[r²SCAN+rVV10] hydroxylated (-111)-oriented monoclinic HfO2 surface with 2.3 × 10¹⁴ terminal and 2.3 × 10¹⁴ bridging OH per cm², band of the rock of CH3 bonded to Si (the 3rd highest in wavenumber of 3 such; one mode per cell) at the reacting site after the step O-H* + SiMe3Cl → O-SiMe3* + HCl, cell area 1.3 nm² (remark: such values missed their lab check in r2SCAN+rVV10; the product may have lower forms): harmonic wavenumber = 671 cm^-1, harmonic wavenumber ν̃ of the deuterated analogue (D instead of H) = 504 cm^-1
[r²SCAN+rVV10] α-cristobalite SiO2(101) surface with 4.9 single silanol groups per nm², band of the O-H stretch of hydrogen-bonded OH bonded to Si (the lower in wavenumber of 2 such; one mode per cell) at the reacting site after the step O-H* + Hf(OiPr)4 → O-Hf(OiPr)3* + iPrOH, cell area 1.6 nm² (remark: such values missed their lab check in r2SCAN+rVV10; the product may have lower forms): harmonic wavenumber = 3235 cm^-1, harmonic wavenumber ν̃ of the deuterated analogue (D instead of H) = 2364 cm^-1
[r²SCAN+rVV10] β-Si3N4(0001) with 6.0 NH2 and 6.0 NH per nm², band of the symmetric Si-N stretch of NH bonded to two Si (mixed with the rock of SiH3 bonded to N; skeletal bend at SiH3 bonded to N; one mode per cell) at the reacting site after the step N-H* + SiH3(NiPr2) → N-SiH3* + HNiPr2, 1.5 nm² cell (remark: such values missed their lab check in r2SCAN+rVV10; the product may have lower forms): harmonic wavenumber = 805 cm^-1
[PBEsol] amorphous InGaZnO4 with 6.9 OH per nm², band of the Ga-O stretch of OH bonded to Ga (one mode per cell) at the reacting site before the step O-H* + O-SiMe2(NMe2)* → (O)2SiMe2* + HNMe2 (earlier: SiMe2(NMe2)2 binds at O-H and loses NMe2 as HNMe2), 1.2 nm² cell (remark: such values missed their lab check in r2SCAN+rVV10; one small patch, and a learned potential made the glass): harmonic wavenumber = 594 cm^-1
[rev-vdW-DF2] clean (110) surface of molybdenum, band of the antisymmetric deformation of CH3 bonded to O (2 modes per cell) at the reacting site before the step OMe* → H2C=O* + H* (earlier: OMe is adsorbed alone), cell area 1.1 nm² (remark: such values missed their lab check in r2SCAN+rVV10): intensity-weighted band centre (harmonic) = 1423 cm^-1
[PBEsol] OH-terminated α-Al2O3(0001) with 15.3 bridging OH nm⁻², band of the skeletal bend at CH bonded to two C (mixed with the skeletal bend at C bonded to two C and Si; the 4th highest in wavenumber of 4 such; one mode per cell) at the reacting site after the step O-H* + SiPh(OMe)3 → O-SiPh(OMe)2* + MeOH, cell area 1.4 nm² (remark: such values missed their lab check in r2SCAN+rVV10; the product may have lower forms): harmonic wavenumber = 383 cm^-1
[r²SCAN+rVV10] Ge(100)-(2×1), with one SH and one H on each dimer, and every SH on the same side of the row, gain peak (mostly the Ge-H stretch of GeH bonded to three Ge) in the infrared difference spectrum (after less before, reacting groups only, field normal to the surface, 20 cm-1 line width) of the step S-H* + MoO2Cl2 → S-MoO2Cl* + HCl, 1.3 nm² cell (remark: the product may have lower forms): harmonic wavenumber = 2079 cm^-1
[r²SCAN] wurtzite zinc(II) oxide [P63mc], (Al_Zn + V_Zn) complex, charge -1, C1 symmetry, local vibrational mode: the 2nd highest of 7 found about its light atoms, mainly a stretch of O-Al (remark: its lab check passed, but had no case like this; the defect has a further local mode, which wasn't calculated): harmonic wavenumber = 681 cm^-1, harmonic LVM frequency with one ¹⁶O located 1.79 Å from the defect Al replaced by ¹⁸O = 671 cm^-1
[r²SCAN] rock salt magnesia, (B_Mg + B_Mg) complex, charge +2, Ci symmetry, local vibrational mode: the 7th highest of 8, shared by the defect's B and B (remark: its lab check passed, but had no case like this): harmonic wavenumber = 761 cm^-1, vibrational frequency in the harmonic approximation with boron-10 substituted for both of the defect's boron-11 atoms = 783 cm^-1
[r²SCAN+rVV10] clean Si0.5Ge0.5(001) (2 × 1), band of the Si-H stretch of SiH2 bonded to C and Si (2 modes per cell) at the reacting site after the step SiH3CH3(g) → SiH2CH3* + H* (at the two atoms of one dimer (bare Si and bare Si)), cell area 2.5 nm² (remark: the product may have lower forms): intensity-weighted band centre (harmonic) = 2182 cm^-1, anharmonic wavenumber ν̃_anh (Morse approximation) = 2104 cm^-1, harmonic wavenumber ν̃ of the deuterated analogue (D instead of H) = 1568 cm^-1
[PBEsol] clean (111) surface of iridium, band of the Ir-Si stretch of Si bonded to three C and Ir (mixed with the skeletal bend at Si bonded to three C and Ir; one mode per cell) at the reacting site before the step SiMe3* → SiMe2* + Me* (earlier: SiMe3(NMe2) dissociates at its bond to NMe2), cell area 1.0 nm² (remark: such values missed their lab check in r2SCAN+rVV10): harmonic wavenumber = 298 cm^-1
[r²SCAN+rVV10] bare bixbyite In2O3(111), band of the Mo-Cl stretch of Cl bonded to Mo (one mode per cell) at the reacting site after the step MoO2Cl2 → MoO2Cl* + Cl*, 1.8 nm² cell (remark: such values missed their lab check in r2SCAN+rVV10; other bonds also changed, which the equation doesn't show; noisy force constants; the product may have lower forms): harmonic wavenumber = 454 cm^-1
[RPBE at r²SCAN's lattice] monoclinic ZrO2 [P21/c], N on O's site next to Y on Zr's site, charge +1, at a 3-fold site of O, C1 symmetry, local vibrational mode: the only one, mainly a stretch of O-N (remark: its lab check passed, but had no case like this): harmonic wavenumber = 970 cm^-1
[PBEsol at r²SCAN's lattice] wurtzite GaN [P63mc], O on N's site next to interstitial F, charge 0, Cs symmetry, local vibrational mode: the 2nd highest of 5, mostly of atoms other than the defect's O and F (remark: may lie within the host's longitudinal optical band): ω_harm (72-site cell, 1 k-point) = 742 cm^-1
[r²SCAN] fluorite calcium fluoride, (La_Ca + H_i) complex, charge 0, C4v symmetry, local vibrational mode: the highest of 2, mainly a stretch of La-H: harmonic wavenumber = 1102 cm^-1, harmonic frequency with the defect's H replaced by D = 790 cm^-1
[r²SCAN+rVV10] otherwise clean Si(111)-2×2 with adatoms, band of the bend of SiH bonded to four Si (mixed with the bend of GeH bonded to three Si; 2 modes per cell) at the reacting site before the step H* + H* → H2(g) (at an adatom and the nearest rest atom (Si-H and Ge-H)), cell area 1.5 nm²: intensity-weighted band centre (harmonic) = 571 cm^-1, harmonic wavenumber ν̃ of the deuterated analogue (D instead of H) = 420 cm^-1